Simulation summary

When Tm₄Ir₇Ge₆ (1 0 0) in Im-3m is calculated with DFT-r2SCAN, the γ_surf is 2.02 J m-2.